DFT (r2SCAN) gives an In atom (bonded to 6 O; to 5 O without the defect; 2.97 Å from the defect) at interstitial H (charge +1; as a hydroxyl; nearest metals Ga at 2.7 Å, Ga at 2.7 Å, In at 2.8 Å, In at 2.8 Å and In at 3.0 Å) in amorphous InGaZnO_x (In/Ga/Zn molar ratio 4/1/1) (remark: such values missed their lab check, which had only other elements; a learned potential made the glass) a ¹¹⁵In NQCC (C_Q) of -208 MHz and an electric field gradient asymmetry parameter of 0.60.

LAK on r2SCAN geometries predicts that an In atom (bonded to 6 O; 3.85 Å from the defect) at an O vacancy holding two H (charge 0; as two H on metals; the missing O was bonded to 1 In, 1 Ga and 1 Zn; nearest metals Ga at 1.8 Å, Zn at 1.9 Å, In at 2.2 Å, Ga at 3.2 Å and Ga at 3.5 Å) in amorphous InGaZnO_x (In/Ga/Zn molar ratio 3/2/1) (remark: such values missed their lab check, which had only other elements; a learned potential made the glass) has a ¹¹⁵In NQCC (C_Q) of 161 MHz.

LAK on r2SCAN geometries gives an In atom (bonded to 5 O; 3.89 Å from the defect) at interstitial H (charge -1; as H on metal; nearest metals In at 1.9 Å, In at 2.0 Å, Zn at 2.9 Å, In at 3.1 Å and In at 3.1 Å) in amorphous In-Zn-O with In:Zn = 2:1 (remark: such values missed their lab check, which had only other elements; a learned potential made the glass; usually not the lowest form at this charge) a ¹¹⁵In NQCC (C_Q) of 237 MHz.

DFT (r2SCAN) gives an In atom (bonded to 5 O; 3.41 Å from the defect) at an O vacancy holding one H (charge -1; as H on metal; the missing O was bonded to 1 In, 2 Ga and 1 Zn; nearest metals Ga at 1.5 Å, Zn at 1.7 Å, In at 2.4 Å, Ga at 2.5 Å and Ga at 2.9 Å) in InGaZnO4 with an amorphous structure (remark: such values missed their lab check, which had only other elements; a learned potential made the glass; it may ionize in a larger cell; metals trap two of the electrons, and in HSE06 such forms are almost never as stable as charge +1) a ¹¹⁵In NQCC (C_Q) of 274 MHz and an electric field gradient asymmetry parameter of 0.52.